Calculated properties

formula & symmetry & system & functional & remark & E$_{form}$ [eV] \\
\hline
CaZnGe & P6$_3$/mmc, hexagonal & neutral Ca-site vacancy, pure-element reservoirs, 24-atom supercell & vdW-DF3-opt2 & doubtful: it includes the strain energy of another functional's geometry & 3.24 \\
Ca$_5$Cu$_2$Cd & I4/mcm, tetragonal & neutral Cu-site vacancy, pure-element reservoirs, 32-atom supercell & HSE06 hybrid DFT & doubtful: it includes the strain energy of another functional's geometry & 0.62 \\
La2YPt2 & P4/mbm & neutral Y vacancy, 30-atom cell, from the pure elements & r2SCAN meta-GGA & - & 1.09 \\
NbW$_3$Mo$_2$ & P4/mmm, tetragonal & neutral W-site vacancy (next to 4 Mo and 4 W), pure-element reservoirs, 24-atom supercell & optB88-vdW & doubtful: it includes the strain energy of another functional's geometry & 3.84 \\